PBEsol0 run on LiTlZrF6 (P312, no. 149), (0001) biaxial strain, ε∥ = +3%, ε⊥ = 0 finished: computed lowest direct band-gap energy E_dir = 7.832 eV